Calculated properties

V4Al3 (I4/mmm), (100) surface, 4.7 Å film
functional: r²SCAN
surface formation energy: 2.46 J m-2

TaCo4Ga3 (I4/mmm), (100) surface, 8.2 Å film
functional: PET-OMat-S (machine-learned potential)
surface formation energy: 1.55 J m-2

Hf₅In(101̄0) surface (P6̄2m), film thickness 4.7 Å
functional: GGA-PBEsol
surface formation energy: 2.16 J m-2

KRhF₆(112̄0) surface (R3̄), film thickness 7.5 Å
functional: r²SCAN
surface formation energy: 0.12 J m-2

tetragonal YNbO₄(001) surface, film thickness 10.9 Å
functional: HSE12
remark: doubtful: it includes the strain energy of another functional's geometry
surface formation energy: 0.88 J m-2

hexagonal close-packed Sn(101̄0) surface, film thickness 11.7 Å
functional: HSE
remark: doubtful: it includes the strain energy of another functional's geometry
surface formation energy: 0.37 J m-2
experiment: Sn (I41/amd): mean surface energy = 0.685 J/m² (at the melting point)

Ta₄Nb₄Mo(110) surface (I4/mmm), film thickness 13.8 Å
functional: r²SCAN
surface formation energy: 2.33 J m-2

CsRbO (R3m), (11-20) surface, 10.3 Å film
functional: GGA-PBEsol
surface formation energy: 0.25 J m-2